ZrS$_2$Br$_2$, substitutional Cl impurity at the Br site (Cl$_\text{Br}$) in a sheet, 3.57% Cl doping by r2SCAN (remark: doubtful: the result may have an error that comes from the set-up or the analysis) => EA 4.6 eV
SbAlTe$_3$(010) (#11), 6.1 Å thick layer by HSE06 => EA 4.3 eV
Pb$_2$RuBiO$_6$(001) (#14), 8.3 Å thick layer by r2SCAN+rVV10 (remark: not the ground state) => EA 4.0 eV
BaReF$_6$(11-20) (#166), 11.2 Å thick layer by HISS => EA 3.1 eV
Sc$_2$Ag$_2$SnS$_6$(010) (#12), 16.7 Å thick layer by HSE06 => EA 4.0 eV
MgMnBi$_2$S$_4$Cl$_2$(010) (#12), 5.7 Å thick layer by r2SCAN (remark: not the ground state) => EA 4.4 eV
SnS$_2$ (stannic sulfide) (#166), 2D sheet, 3 layers thick by HSE12s => EA 5.0 eV [expt.: SnS2 (P-3m1): electron affinity 4.16 eV (single crystal, 300 K, slight surface contamination, possible band bending, XPS and IPES)]
Lu$_2$Zr$_2$O$_7$(110) (#12), 16.3 Å thick layer by r2SCAN+rVV10 => EA 2.9 eV
Bi$_2$O$_3$ (bismuth sesquioxide) (#60), (010) slab, 7.8 Å thick layer by r2SCAN => EA 2.0 eV
ScOI, sheet by PBEsol => EA 3.7 eV
CrSeI (#59), 2D sheet, 1 ML by HSEsol => EA 5.1 eV
BaSiTe$_3$(100) (#2), 11.3 Å thick layer by SCAN+rVV10 => EA 3.5 eV
InGaAlP$_3$(010) (#9), 5.9 Å thick layer by HSE06 => EA 4.4 eV
rock-salt radium oxide(110), 10.0 Å thick layer by PBEsol => EA 1.5 eV
Ga$_5$NP$_3$As(11-20) (#160), 3.8 Å thick layer by r2SCAN => EA 3.5 eV
Ge$_2$PtSe$_2$Te$_2$ (#12), 2D sheet, 1 ML by HSE06+D3 => EA 4.5 eV